tetragonal SrN$_{2}$ (strontium nitride) (P4$_{2}$/mnm, No. 136) / r2SCAN / separation of the two highest valence bands in the VBM spin channel 0.10 eV
triclinic Ba$_{2}$ScPuO$_{6}$ (barium scandium plutonium oxide) (P$\bar{1}$, No. 2) / r2SCAN / separation of the two highest valence bands in the VBM spin channel 0.09 eV
monoclinic MnAgBrCl$_{6}$ (C2, No. 5) / r²SCAN+U+rVV10 / separation of the two highest valence bands in the VBM spin channel 0.15 eV
LaPuO2I2 (P4mm) / r²SCAN+rVV10 / separation of the two highest valence bands in the VBM spin channel 0.00 eV
monoclinic K$_{2}$ErPuTe$_{4}$ (potassium erbium plutonium telluride) (P2/m, No. 10) / r²SCAN+rVV10 / separation of the two highest valence bands in the VBM spin channel 0.11 eV
KNaPaBr6 (P-31c) / r²SCAN+rVV10 / separation of the two highest valence bands in the VBM spin channel 0.00 eV / energy spacing ΔE between the α- and β-spin valence-band tops 2.43 eV
monoclinic NaGeOsO$_{5}$ (C2/c, No. 15) / r2SCAN / separation of the two highest valence bands in the VBM spin channel 0.00 eV
Sc2PaMoO8 (Cmmm) / r2SCAN / separation of the two highest valence bands in the VBM spin channel 1.71 eV
Ca3CoNb2O9 (P21/c) / r²SCAN+U / separation of the two highest valence bands in the VBM spin channel 0.00 eV
CsCu2SnCl8 (P-1) / r²SCAN+rVV10 / separation of the two highest valence bands in the VBM spin channel 0.45 eV
rhombohedral MnTiF$_{6}$ (manganese titanium fluoride) (R$\bar{3}$, No. 148) / r²SCAN+U / separation of the two highest valence bands in the VBM spin channel 0.06 eV
rhombohedral NbSeS (R3m, No. 160) / r²SCAN+rVV10 / separation of the two highest valence bands in the VBM spin channel 0.14 eV
monoclinic Ag$_{2}$MnF$_{5}$ (silver manganese fluoride) (C2/c, No. 15) / r²SCAN+U / separation of the two highest valence bands in the VBM spin channel 0.00 eV
triclinic Mg$_{3}$Ti$_{2}$VN$_{6}$ (magnesium titanium vanadium nitride) (P$\bar{1}$, No. 2) / r2SCAN / separation of the two highest valence bands in the VBM spin channel 0.25 eV
trigonal K$_{3}$AgCo$_{2}$Br$_{8}$ (potassium silver cobalt bromide) (P$\bar{3}$m1, No. 164) / r²SCAN+U+rVV10 / separation of the two highest valence bands in the VBM spin channel 0.21 eV
monoclinic Ba$_{3}$ZnMo$_{2}$O$_{9}$ (barium zinc molybdenum oxide) (C2, No. 5) / r²SCAN+U / separation of the two highest valence bands in the VBM spin channel 0.08 eV
monoclinic Li$_{4}$TiTcO$_{6}$ (lithium titanium technetium oxide) (C2, No. 5) / r2SCAN / separation of the two highest valence bands in the VBM spin channel 0.02 eV
triclinic CrTlH$_{2}$Cl$_{8}$ (P$\bar{1}$, No. 2) / r²SCAN+U+rVV10 / separation of the two highest valence bands in the VBM spin channel 0.00 eV
hexagonal Ca$_{2}$V$_{3}$O$_{8}$ (calcium vanadium oxide) (P6$_{3}$, No. 173) / r²SCAN+U / separation of the two highest valence bands in the VBM spin channel 0.00 eV
CmH2I (R-3m) / r²SCAN+rVV10 / separation of the two highest valence bands in the VBM spin channel 0.73 eV
triclinic Mg$_{2}$Co$_{3}$O$_{8}$ (magnesium cobalt oxide) (P$\bar{1}$, No. 2) / r²SCAN+U / separation of the two highest valence bands in the VBM spin channel 0.00 eV
cubic CaNpF$_{6}$ (calcium neptunium fluoride) (Fm$\bar{3}$m, No. 225) / r2SCAN / separation of the two highest valence bands in the VBM spin channel 0.00 eV
K2VTe3O12 (R-3m) / r2SCAN / separation of the two highest valence bands in the VBM spin channel 1.62 eV
monoclinic Sr$_{2}$CoF$_{6}$ (strontium cobalt fluoride) (P2$_{1}$/c, No. 14) / r²SCAN+U / separation of the two highest valence bands in the VBM spin channel 0.00 eV / energy spacing ΔE between the α- and β-spin valence-band tops 0.59 eV
monoclinic Na$_{3}$MnSiO$_{7}$C (P2$_{1}$/m, No. 11) / r²SCAN+U / separation of the two highest valence bands in the VBM spin channel 0.00 eV
Y6NpO12 (R-3) / r2SCAN / separation of the two highest valence bands in the VBM spin channel 0.44 eV / energy spacing ΔE between the α- and β-spin valence-band tops 0.45 eV
Ca2CoZrO6 (P21/c) / r²SCAN+U / separation of the two highest valence bands in the VBM spin channel 0.05 eV
Na2Pb3NpSe6 (C2/m) / r²SCAN+rVV10 / separation of the two highest valence bands in the VBM spin channel 0.13 eV
Li2Fe2TiO5 (P1) / r²SCAN+U / separation of the two highest valence bands in the VBM spin channel 0.06 eV
trigonal MnCl$_{2}$ (manganese chloride) (P$\bar{3}$m1, No. 164) / r²SCAN+U+rVV10 / separation of the two highest valence bands in the VBM spin channel 0.00 eV
trigonal KNpCl$_{6}$ (potassium neptunium chloride) (P$\bar{3}$1c, No. 163) / r²SCAN+rVV10 / separation of the two highest valence bands in the VBM spin channel 0.30 eV
xanthiosite (Ni$_{3}$As$_{2}$O$_{8}$) (P2$_{1}$/c, No. 14) / r²SCAN+U / separation of the two highest valence bands in the VBM spin channel 0.00 eV